First-principles data

## indium gallium antimonide (InGa3Sb4) [P-43m], biaxial ε_∥ = -2.25%, (111) plane
B3LYP results
remark: doubtful: the run may have ended in a false, metastable or unconverged electronic or spin state
calculated energy band gap: 0.60 eV
experiment: unstrained Ga0.75In0.25Sb (alloy, F-43m): band gap = 0.5 eV (polycrystal, 300 K, electrical and optical)